First-principles data

Formula  Symmetry  Method  Remark  Result  expt.
Ce₃GeS₈Tl₃  R-3m  r²SCAN+rVV10  -  magnetic moment 0.07 μB/atom  -
Au₃Bi₃Sr  P6₃/m  r²SCAN+rVV10  -  absorption of a small sphere in water (400 to 700 nm) 14 μm²/μm³; absorption of a small sphere in water (700 to 1350 nm) 4.5 μm²/μm³  -
La4MgAg3  Pmmm  DFT (r2SCAN)  -  resistivity times mean free path along worst axis 21.4 ×10⁻¹⁶ Ω m²  -
NaSb5O8  P-1  DFT (r2SCAN)  -  energy above hull 0.0 meV/atom; cohesive energy 4.10 eV/atom; density 5.21 g/cm³; formation energy with spin-orbit coupling -1.474 eV/atom  density 5.36 g/cm³
Ag₄In₈La  I4/mmm  DFT (r2SCAN)  -  absorption of a small sphere in water (400 to 700 nm) 10 μm²/μm³; absorption of a small sphere in water (700 to 1350 nm) 2.6 μm²/μm³  -
Mn2Sc2O7  Fd-3m  r²SCAN+U  -  gap slope with pressure 22.5 meV/GPa; calculated gap slope with log volume -5.07 eV; calculated least direct gap slope with log volume -5.50 eV; log moment slope with log volume 0.49; hydrostatic bulk modulus 226 GPa  -
Sc5Cl8  C2/m  r²SCAN+rVV10  -  elastic constant (C11) 37.9 GPa; elastic constant (C12) 15.9 GPa; elastic constant (C13) 18.7 GPa; elastic constant (C22) 87.2 GPa; elastic constant (C23) 18.4 GPa; elastic constant (C33) 39.9 GPa  -
CeNi₃Rb₂S₆  Fmmm  DFT (r2SCAN)  -  nearest neighbours (Ni–S) 2.20 Å; nearest neighbours (Ce–S) 2.75 Å; nearest neighbours (Rb–S) 3.33 Å  -
InPt₄Sr₂Zn₃  P-4m2  DFT (r2SCAN)  -  formation energy -0.76 eV/atom  -
Ir3CuGa4  I4/mmm  DFT (r2SCAN)  -  volume 13.8 Å³/atom  -
PbPdPaSe3  P21/m  r²SCAN+rVV10  -  mean Bader basin volume (Pb) 26.2 Å³; mean Bader basin volume (Pd) 18.2 Å³; mean Bader basin volume (Pa) 20.9 Å³; mean Bader basin volume (Se) 30.4 Å³  -
Ti3Rh4Zn  R-3m  DFT (r2SCAN)  -  wavelength (dip in reflectance) 740 nm; reflectance (dip in reflectance) 47 %  -
CaPd₃Sn₂  P6/mmm  DFT (r2SCAN)  -  unscreened plasma energy of free electrons 4.97 eV; least unscreened plasma energy over polarisations 3.74 eV; lowest plasmon 12.33 eV; plasmonic quality −ε1/ε2 at 633 nm 0.61; sunlight absorbed by an opaque piece 42 %; daylight through a 10 nm film 42 %  -
AuCa₄Pd₃  Pmm2  DFT (r2SCAN)  -  electrons per atom (filled shells, Pd 4d) 9.7; band centre from the Fermi level (filled shells, Pd 4d) -2.68 eV; electrons per atom (filled shells, Au 5d) 9.8; band centre from the Fermi level (filled shells, Au 5d) -5.00 eV  -
Mg₂NiO₆Sb  P2₁/m  r²SCAN+U shifted to the HSE06 gap  -  calculated onset above band gap 0.32 eV; onset of direct absorption at 10 per μm 2.15 eV; direct absorption at 589 nm 7.4 per μm; efficiency of an ideal solar cell 0.5 μm thick by direct absorption 22.1 %  -
Zr6IrZn5  Cmmm  DFT (r2SCAN)  -  volume 18.2 Å³/atom  -
YCo3Ga2  P-62m  DFT (r2SCAN)  -  mean Bader charge (Y) 1.71 e; mean Bader charge (Co) -0.42 e; mean Bader charge (Ga) -0.22 e  -
Ag₃Ga₂La  Cmmm  DFT (r2SCAN)  -  states at the Fermi level 0.39 per eV per atom  -
P₂S₃SiY₆  C2/m  DFT (r2SCAN)  -  calculated band gap 0.00 eV  -
BiCu₂KS₃  P-1  DFT (r2SCAN)  -  hole mass (at 9° from a) 1.1 m_e; hole mass (at 10° from the normal to the ab plane) 1.8 m_e; hole mass (at 5° from b) 5.2 m_e  -
Ca4Pt2Zn3  C2/m  DFT (r2SCAN)  -  plasma frequency 3.37 eV; rms Fermi velocity 4.62 ×10⁵ m/s; resistivity times mean free path 21.7 ×10⁻¹⁶ Ω m²; lowest plasma frequency 2.72 eV; highest plasma frequency 3.74 eV; resistivity times mean free path along best axis 18.5 ×10⁻¹⁶ Ω m²  -
C₁₂H₁₈IN  P2₁  r²SCAN+rVV10  -  energy above hull 126 meV/atom; cohesive energy 4.51 eV/atom; density 1.65 g/cm³; formation energy with spin-orbit coupling -0.108 eV/atom  -
Ca2Au3  Immm  DFT (r2SCAN)  -  absorption of a small sphere in water (400 to 700 nm) 30 μm²/μm³; absorption of a small sphere in water (700 to 1350 nm) 9.0 μm²/μm³  -
Ac₂Cs₃PrTe₆  C2/m  hybrid DFT (HSE06)  4f levels left out  calculated least direct gap 2.64 eV; calculated band gap with spin-orbit coupling 2.02 eV; calculated least direct gap with spin-orbit coupling 2.46 eV  -
Br₇TeZr₃  P3m1  r²SCAN+rVV10  -  mean Bader basin volume (Zr) 14.9 Å³; mean Bader basin volume (Te) 39.9 Å³; mean Bader basin volume (Br) 35.3 Å³  -
ILi₃O₄  Pmn2₁  hybrid DFT (HSE06)  -  calculated least direct gap 4.87 eV; calculated band gap with spin-orbit coupling 4.58 eV; calculated least direct gap with spin-orbit coupling 4.72 eV  -
Nb₂Ti₂Zr  P2/c  DFT (r2SCAN)  -  states at the Fermi level 1.28 per eV per atom  -
SrLa2Zn3  P4/mmm  DFT (r2SCAN)  -  interband ε2 (3 eV) 6.8; interband ε2 (5 eV) 5.1  -
BaO₆SnTe  P-31c  DFT (r2SCAN)  -  mean Bader basin volume (Ba) 26.2 Å³; mean Bader basin volume (Sn) 10.2 Å³; mean Bader basin volume (Te) 8.7 Å³; mean Bader basin volume (O) 16.3 Å³  -
HfZr2Fe3  P4/mmm  r²SCAN + SOC  -  magnetic anisotropy constant 1.60 MJ/m³; magnetic anisotropy energy 0.32 meV per magnetic atom  -
Ca₂CuIn₆Sn₂  P4/mmm  DFT (r2SCAN)  -  plasma frequency 5.92 eV; rms Fermi velocity 8.79 ×10⁵ m/s; resistivity times mean free path 13.1 ×10⁻¹⁶ Ω m²; lowest plasma frequency 5.91 eV; highest plasma frequency 5.93 eV; resistivity times mean free path along best axis 12.8 ×10⁻¹⁶ Ω m²  -
RhSc₈Zn₂  C2/m  DFT (r2SCAN)  -  resistivity times mean free path along worst axis 40.2 ×10⁻¹⁶ Ω m²; spin polarisation of current 13 %  -